Calculated properties

According to r2SCAN, the (110) facet of Zr3GeO8 [Fmm2, no. 42] has a surface energy of 1.6 J/m².
At the r2SCAN level, the (11-22) facet of Hf3V2Si3 [P6_3/mcm, no. 193] shows a surface energy of 2.3 J/m².
According to r²SCAN+rVV10, the (010) surface of RuIrSbTeS2 [P21] (remark: may be polar) has a surface energy of 1.4 J/m².
According to r2SCAN, the (310) facet of A15 Mo3Os has a surface energy of 3.2 J/m².
According to r2SCAN, the (100) facet of La3BiO3 [C2/m, no. 12] has a surface energy of 0.6 J/m².
According to r2SCAN, the (2-1-13) surface of Mg3Hf4Co4Cu3Sb7 [R3] (no spin) (remark: may be polar) has a surface energy of 1.5 J/m².
At the r²SCAN+rVV10 level, the (010) facet of Cs2LiAlAsP [Pbam, no. 55] shows a surface energy of 0.2 J/m².
At the r2SCAN level, the (10-12) facet of HfZr2C3 [P-3m1, no. 164] shows a surface energy of 1.8 J/m².
At the r2SCAN level, the (112) facet of ZnRuN2 [I-42d, no. 122] shows a surface energy of 1.1 J/m².
At the r2SCAN level, the (10-10) facet of MgAl2Ge2 [P-3m1, no. 164] shows a surface energy of 0.8 J/m².
At the r2SCAN level, the (001) facet of Mg13TeS12 [C2/m, no. 12] shows a surface energy of 0.4 J/m².
According to r2SCAN, the (01-15) facet of Sc2Hf3B2C4 [R-3m, no. 166] has a surface energy of 2.3 J/m².
At the r2SCAN level, the (10-12) facet of HfTi2B6 [R-3m, no. 166] shows a surface energy of 3.3 J/m².
According to r²SCAN+rVV10, the (321) surface of BaLa2Te4 [I-42d] has a surface energy of 0.6 J/m².
At the r2SCAN level, the (210) facet of SrCoGa6 [P4/mmm, no. 123] (spin-unpolarized) shows a surface energy of 1.1 J/m².
According to r2SCAN, the (213) facet of ZrGaAl2 [I4/mmm, no. 139] has a surface energy of 1.6 J/m².
According to r2SCAN, the (001) facet of Na8GaAl4HSi6BO26F [P1, no. 1] (remark: perhaps lowered by a distortion) has a surface energy of 1.5 J/m².
According to r²SCAN+rVV10, the (010) facet of LiAgMg2Pd(PO4)2(SO4) [C2/c, no. 15] has a surface energy of 0.7 J/m².
According to r2SCAN, the (100) surface of Rh2As [Fm-3m] has a surface energy of 1.8 J/m².
At the r2SCAN level, the (103) facet of LiBaCuS2 [Fddd, no. 70] shows a surface energy of 0.5 J/m².
At the r2SCAN level, the (001) surface of IrTa7Nb7ReO40 [Cm] (remark: may be polar) shows a surface energy of 0.9 J/m².
At the r2SCAN level, the (116) facet of ZnSiSb2 [I-42d, no. 122] shows a surface energy of 0.6 J/m².
According to r2SCAN, the (100) facet of TiAuGa2 [P4/mmm, no. 123] has a surface energy of 1.4 J/m².
According to r2SCAN, the (11-20) facet of Zr11NbSn6 [P-31m, no. 162] has a surface energy of 1.6 J/m².
At the r2SCAN level, the (021) facet of Li2SnO3 [C2/m, no. 12] shows a surface energy of 1.0 J/m².
According to r²SCAN+rVV10, the (010) facet of double perovskite Sr2CaMoO6 has a surface energy of 1.2 J/m².
At the r2SCAN level, the (001) surface of BeCoRhO4 [P4122] (no spin) (remark: may be polar) shows a surface energy of 2.1 J/m².
At the r2SCAN level, the (112) facet of CsBa2Sr4Ca2H5S6 [I4/mmm, no. 139] (remark: perhaps lowered by a distortion) shows a surface energy of 0.6 J/m².
At the r2SCAN level, the (211) facet of LiGaSiO4 [Imma, no. 74] shows a surface energy of 1.3 J/m².
According to r2SCAN, the (10-1) facet of LiNiSn [P2_1/m, no. 11] (spin-unpolarized) has a surface energy of 0.9 J/m².
According to r²SCAN+rVV10, the (001) facet of SnSe2 [C2/m, no. 12] has a surface energy of 0.2 J/m².
According to r2SCAN, the (10-10) surface of WO3 [P31m] has a surface energy of 0.5 J/m².